| Formula | Symmetry | Theory | Remark | Highest phonon wavenumber at q = 0 (without LO–TO splitting) [cm⁻¹] |
|---|---|---|---|---|
| CaB2SiS6 | P1, No. 1 | r2SCAN meta-GGA | without LO-TO splitting | 717 |
| In3Al2As2Sb3 | R3m, No. 160 | DFT (PBEsol) | without LO-TO splitting | 331 |
| Sc3AlN | P63/mmc, No. 194 | HSE12 | without LO-TO splitting | 724 |
| SOF2 (thionyl difluoride) | P1, No. 1 | optPBE-vdW | without LO-TO splitting | 1216 |